Simulation summary

PBEsol on r2SCAN geometries run on titanium (space group P6₃/mmc), W substituting for Ti at the unstable stacking fault for 1/3[1̄21̄0] slip on (101̄0) (remark: not checked against measurements) finished: segregation energy at the site closest to the fault plane (negative = bound) = -0.340 eV
rev-vdW-DF2 run on low-cristobalite SiO₂(101) (single-silanol coverage: 4.9 nm⁻²), band of the O-H stretch of hydrogen-bonded OH bonded to Hf (mixed with the O-H stretch of weakly hydrogen-bonded OH bonded to Si; one mode per cell) at the reacting site after the step O-HfBr3* + H2O → O-HfBr2(OH)* + HBr (earlier: HfBr4 binds at O-H and loses Br as HBr), simulation cell of 1.6 nm² (remark: not checked against measurements; the product may have lower forms) finished: IR band intensity per simulation cell (electric field along the surface normal) = 12 km/mol